compound; space group; system; theory; remark; specific surface energy [J/m2]
NdVO4; P21/c; (110) surface; r2SCAN; -; 0.58
brannerite-type CuV₂O₆(111) slab; C2/m; -; r2SCAN+U+rVV10; -; 0.81
Y7ScO12; C2/c; (011) surface; r2SCAN; -; 1.31
AcSnGe; Cmcm; (111) surface, another cut; r2SCAN; -; 0.66
LaCuTeSe(011̄3) slab; P3m1; -; r2SCAN+rVV10; -; 0.48
Cu2BeSiTe3Se; P1; (011) surface; r2SCAN; -; 0.43
ordered OsGa₀.₅Al₁.₅(001) slab; Amm2; -; r2SCAN; may be polar; 2.06
NbO(PO₄); P4/nmm; (001) surface; r2SCAN; -; 0.40
high-pressure δ-V₂O₅(111) slab; -; -; r2SCAN+U+rVV10; -; 0.53
Nb₂Ag₂Hg₇Pb₅S₄(0001) slab; P3m1; -; r2SCAN; -; 0.05
Fe₆Al₂C(311) slab; Fm3̄m; -; r2SCAN; -; 2.14
Co₃Ir(101̄0) slab; P6₃/mmc; -; r2SCAN; -; 2.24